Computed values

DFT-PBE predicts that paramontroseite vanadium dioxide (space group Pnma) has an energy of formation of -2.30 eV per atom. Measurements on V2O4 (P21/c) find a formation enthalpy of -342 kcal/mol, or -2.47 eV/atom (298 K).